Simulation summary

| Formula | Functional | Zero-point energy change on adsorption [eV] | Net Bader charge on the adsorbate [e] | Work function change on adsorption (one adsorbate per 1.11 nm²) [eV] | Highest harmonic wavenumber of the adsorbate [cm-1] |
|---|---|---|---|---|---|
| BF3/Mo(321) | rev-vdW-DF2 | -0.03 | -0.82 | 0.31 | 1040 |